r2SCAN+rVV10 gives the (100) facet of KNaCdSnS4 (I-4, tetragonal) (10.5 Å slab) an ionisation energy of 6.4 eV.